DFT results

| Crystal | Space group | Case | lab value | Method | Remark | Result |
|---|---|---|---|---|---|---|
| zirconium ruthenium nitride ZrRuN2 | #166 | under biaxial strain of +1% in the (0001) plane | - | DFT-PBE | - | lowest optical phonon at the zone centre (negative if imaginary) 109.8 cm⁻¹ |
| Au3CuSn4 intermetallic | #10 | - | - | PET-OMat-S (machine-learned potential) | - | lowest optical phonon at the zone centre (negative if imaginary) 31.69 cm⁻¹ |
| K4TiCO6 | #5 | - | - | CHGNet 0.3.0 (machine-learned potential) | doubtful | lowest optical phonon at the zone centre (negative if imaginary) -124.3 cm⁻¹ |
| PtS | P42/mmc | +3% biaxial strain in the (100) plane, other dimensions held | - | MACE-MPA-0 (machine-learned potential) | - | lowest optical phonon at the zone centre (negative if imaginary) 88.71 cm⁻¹ |
| KO3Br | R3m | +1.6% uniaxial strain along [1-100] | unstrained KO3Br (trigonal, R3m): refractive index = 1.599 (at 589 nm, along c) | DFT-PBE | - | lowest optical phonon at the zone centre (negative if imaginary) 66.99 cm⁻¹; mean electronic relative permittivity 2.710; long-wavelength refractive index (mean over directions) 1.646 |
| CaI2 | - | sheet | - | MACE-MPA-0 (machine-learned potential) | - | lowest optical phonon at the zone centre (negative if imaginary) 63.10 cm⁻¹ |
| zirconium titanium nitride ZrTiN2 | #187 | under biaxial strain of -0.75% in the (0001) plane | - | PET-OMAD-S (machine-learned potential) | - | lowest optical phonon at the zone centre (negative if imaginary) 205.3 cm⁻¹ |
| Fe3Al intermetallic | #225 | pressure: 10 GPa | - | PET-OMat-S (machine-learned potential) | - | lowest optical phonon at the zone centre (negative if imaginary) 251.9 cm⁻¹ |
| ScGaTe2H2 | #25 | - | - | PET-MAD-S 1.6 (machine-learned potential) | - | lowest optical phonon at the zone centre (negative if imaginary) -68.55 cm⁻¹ |
| L10 PtZn | P4/mmm | +1% biaxial strain in the (001) plane | - | SevenNet-l3i5 (machine-learned potential) | - | lowest optical phonon at the zone centre (negative if imaginary) 135.2 cm⁻¹ |
| HfSSe | P3m1 | - | - | DFT (LDA) | - | lowest optical phonon at the zone centre (negative if imaginary) 110.0 cm⁻¹ |
| zinc-blende SiGe | #216 | applied [110]–[001] shear of +1.8% | - | DFT-r2SCAN | - | lowest optical phonon at the zone centre (negative if imaginary) 411.3 cm⁻¹; mean electronic relative permittivity 12.97 |